orthorhombic Al₃Ga₂As₃Sb₂ in Imm2, +1.5% (001) biaxial strain by r²SCAN -> strain energy per atom 3.627 meV/atom, mean in-plane stress (negative in compression) 1.503 GPa
Mo2Ru3Ni in P3m1 by r²SCAN -> average volume per atom 13.8 A^3/atom